First-principles data

Calculations on triclinic CdHgZn$_2$Te$_2$Se$_2$ [P1] with DFT (r2SCAN) yield a mean atomic volume of 28.6 Å³/atom.
With DFT (r2SCAN), we obtain for orthorhombic MnNi$_5$Cu$_6$ [Immm] (pressurized to 3 GPa) a DOS within ~0.4 eV of E$_F$ of 0.838 states/eV per atom, an electron spin polarization in an energy window around E$_F$ of -43.00 % and a largest single-site spin moment (m$_{max}$) of 3.821 μ_B.